Computed values

Ba₂SnPbZr₄O₁₂ (#38) was studied in WC (remark: doubtful: it includes the strain energy of another functional's geometry), where its mixing energy relative to BaPbZr₂O₆ and BaSnZr₂O₆ in the Pmm2 structure equals -2.927 meV atom⁻¹.